Computed values

Formula, Space group, Case, Method, Result
W4NiSi8P16, R3m, no spin, r²SCAN+rVV10, formation enthalpy -0.28 eV per atom
AgAuInGaO₄, "P2/m, No. 10", -, HSE06 hybrid DFT, calculated energy band gap 1.43 eV
Fe₅GaAl₂, "I4/mmm, No. 139", (211) slab, r2SCAN meta-GGA, surface formation energy 2.04 J m-2
Sm₁₈Si₄As₁₇, "P3̄m1, No. 164", -, r2SCAN meta-GGA, elastic shear modulus 52 GPa; Young's modulus 129 GPa
BaSrTeSe, R3m, -, r²SCAN+rVV10, elastic shear modulus 23 GPa; Young's modulus 58 GPa
Pt3Au, P-3m1, -, r2SCAN meta-GGA, ρ 20.50 g/cm3; energy relative to competing phases 15 meV/atom; atomisation energy per atom 5.07 eV per atom; DOS at E_F 1.19 per eV per atom
BeZrN2, Cm, -, r2SCAN meta-GGA, formation enthalpy -1.39 eV per atom
Hf₂In₃B₂, "P6̄m2, No. 187", -, r2SCAN meta-GGA, net spin moment 0.00 μB/atom
TlScO₂, "R3̄m, No. 166", -, r²SCAN+rVV10, ρ 7.68 g/cm3; atomisation energy per atom 5.60 eV per atom; DOS at E_F 0.159 per eV per atom
Ca4Nb2O9, P21/c, -, r2SCAN meta-GGA, elastic shear modulus 73 GPa; Young's modulus 186 GPa
ZrFeSb, "F4̄3m, No. 216", (210) slab, r2SCAN meta-GGA, surface formation energy 1.56 J m-2
TiNi₁₅Cu₁₄H₁₆, "P1, No. 1", (001) slab, r2SCAN meta-GGA, "E_ad (intact H₂, r2SCAN) -0.27 eV"
Eu2RuH6, Fm-3m, (331) surface, r²SCAN+rVV10, surface formation energy 0.90 J m-2
BiMgTeI₃, "P3m1, No. 156", -, HSE06 hybrid DFT, calculated energy band gap 2.18 eV
LaAlN₂, "P4/nmm, No. 129", -, HSE06 hybrid DFT, calculated energy band gap 0.84 eV
Hf₄Zr₁₂C₁₅, "Im3̄m, No. 229", -, r2SCAN meta-GGA, net spin moment 0.00 μB/atom